DFT results

GGA-PBEsol predicts that CdZnSi2O6 [C2/c] has a mean distance from the Cd site to its 8 nearest neighbours of 2.535 Å.